Task: estimate the SCAN result for ordered Ta0.25Nb0.75N (C2, #5) (C2 order with 38% unlike pairs) (remark: doubtful: it includes the strain energy of another functional's geometry).
Answer: energy relative to the C2 ordering with 50% unlike pairs -0.664 meV/atom

Task: estimate the HSEsol result for ordered CuGaS1.5Se0.5 (C2, #5) (C2 order with 42% unlike pairs) (remark: doubtful: it includes the strain energy of another functional's geometry).
Answer: energy relative to the C2 ordering with 50% unlike pairs 3.578 meV/atom

Task: estimate the PET-OMAD-S (machine-learned potential) result for HgZnCd2Mg2Te6 (P1, #1) (C2 order with 75% unlike pairs).
Answer: energy relative to the C2 ordering with 50% unlike pairs 0.552 meV/atom

Q: What does LDA give for In3PAs2 (C2, #5) (C2 order with 56% unlike pairs)?
A: The energy relative to the C2 ordering with 50% unlike pairs is 0.958 meV/atom.